Calculated properties

W growth on W(110) by thermal ALD, half-cycle A: WBr₅, half-cycle B: (CH₃)₂NNH₂ (doses: 10 Pa for 2 s then 100 Pa for 10 s, with 5 s purges) was studied in a mean-field microkinetic model on optB88-vdW//rev-vdW-DF2 (worse than guessing on published processes) (remark: this model missed its lab check; saturation is unsure, as dense layers rebuild the surface; no growth of W, with solid C favoured; that may be false, as this functional puts deposition too far uphill), where its net W loading per cycle at T = 300 °C equals 0.00 atoms/nm² and its net W loading per cycle at T = 400 °C equals 0.00 atoms/nm².
CH₃CH₂I* dissociation to C₂H₅* + I* on (CH₃)₃CN/Mo(110) with 2.9 (CH₃)₃CN species/nm² (lateral cell area: 1.75 nm²) was studied in rev-vdW-DF2 (remark: this method missed its lab check on clean surfaces' barriers), where its forward barrier Ea,fwd, referenced to the adsorbed reactant equals 0.31 eV and its reverse reaction barrier with respect to separately adsorbed products equals 2.35 eV.
the gas-phase ligand exchange NbF5 + In(CH3)3 → Nb(CH3)F4 + In(CH3)2F was studied in r²SCAN-D4//ωB97X-D3(BJ) (remark: not checked against measurements), where its relative enthalpy ΔH of the singlet TS in step 2 of 2 at 298 K (separated reactants as zero) equals -50.9 kJ/mol.
Within rev-vdW-DF2, CHCCHCHCO(a) → CHCHCCH(a) + CO(a) on the iridium (100) surface (remark: not checked against measurements) is found to have a reaction energy at infinite separation of the adsorbed species of -0.88 eV.
The O atom (of those within 4 Å) whose 1s level changes most at an O vacancy holding one H (charge -1; with two electrons trapped on metals) in amorphous indium gallium zinc oxide with an atomic ratio of In:Ga:Zn = 3:1:1 was studied in r2SCAN meta-GGA (remark: such values missed their lab check; a learned potential made the glass; most sites may ionize in a larger cell; some sites aren't minima in HSE06; some sites include a lasting rearrangement of the glass; most sites are probably less stable than at charge +1), where its mean magnitude of the nuclear quadrupole coupling constant C_Q of ¹⁷O over the 4 sites bonded to 3 In equals 4.35 MHz, its ¹⁷O NMR quadrupolar coupling magnitude abs(C_Q), averaged over the 3 sites with 3 O–In and 1 O–Ga bonds each equals 2.33 MHz, its ¹⁷O NMR quadrupolar coupling magnitude abs(C_Q), averaged over the 5 sites with 3 O–In and 1 O–Zn bonds each equals 2.58 MHz and its mean magnitude of the nuclear quadrupole coupling constant C_Q of ¹⁷O over the 3 sites bonded to 4 In equals 2.29 MHz.
Within rev-vdW-DF2//r²SCAN+rVV10, the reaction NH3(g) → NH2* + H* (dissociative adsorption) at the two atoms of one dimer (bare As and bare As) on adsorbate-free c(4×4)β GaAs(001) (mid-block dimer, 1.28 nm² periodic cell) (remark: r2SCAN+rVV10 missed its lab check on barriers) is found to have a surface reaction barrier from the adsorbed reactant, E_act of 2.23 eV and an apparent activation energy (TS relative to the separated reactants) of 1.98 eV.
Within LAK on r²SCAN geometries, an In atom (bonded to 6 O; 3.95 Å from the defect) at interstitial H (charge -1; as H on metal; nearest metals Zn at 1.8 Å, In at 1.9 Å, In at 2.3 Å, Zn at 2.8 Å and Zn at 3.2 Å) in amorphous indium zinc oxide with an atomic In:Zn ratio of 1:2 (remark: such values missed their lab check, which had only other elements; a learned potential made the glass; usually not the lowest form at this charge; includes a lasting rearrangement of the glass) is found to have an indium-115 quadrupolar coupling C_Q of -143 MHz.
Within r2SCAN meta-GGA, a Zn atom (bonded to 4 O; 3.87 Å from the defect) at an O vacancy (charge +2; the missing O was bonded to 1 Ga and 3 Zn; nearest metals Zn at 2.1 Å, Zn at 2.3 Å, Zn at 2.5 Å, Ga at 3.1 Å and Zn at 3.3 Å) in amorphous gallium zinc oxide with an atomic Ga:Zn ratio of 1:2 (remark: such values missed their lab check; a learned potential made the glass; includes a lasting rearrangement of the glass) is found to have a ⁶⁷Zn quadrupolar coupling constant C_Q of 23.3 MHz and an asymmetry ηQ of the quadrupole coupling tensor of 0.30.